Calculated properties

We ran DD-RSH-CAM on an iron dopant on a manganese site in tetragonal MnBi<sub>2</sub>S<sub>4</sub> (manganese bismuth sulfide) [I4<sub>1</sub>/amd] (1 out of 4) (remark: doubtful) and found that its theoretical largest spacing between adjacent energy levels near the Fermi level is 1.362 eV. When a barium dopant on a strontium site in monoclinic Sr<sub>2</sub>ScBiO<sub>6</sub> (strontium scandium bismuth oxide) [P2<sub>1</sub>/c] (1 out of 8) is calculated with LDA, the theoretical largest spacing between adjacent energy levels near the Fermi level is 1.915 eV and the theoretical occupied-unoccupied gap is 1.915 eV. When a neutral antimony vacancy defect (next to 1 Se and 5 Te) in a sheet of Sb<sub>6</sub>SeTe<sub>8</sub> (calculated in a cell of 30 atoms) is calculated with LAK, the theoretical largest spacing between adjacent energy levels near the Fermi level is 0.455 eV and the theoretical occupied-unoccupied gap is 0.000 eV. We ran HSE03 on trigonal ordered Cd<sub>0.125</sub>Zn<sub>0.875</sub>S<sub>0.75</sub>Te<sub>0.25</sub> [P3m1] and found that its theoretical largest spacing between adjacent energy levels near the Fermi level is 0.890 eV and its theoretical occupied-unoccupied gap is 0.890 eV.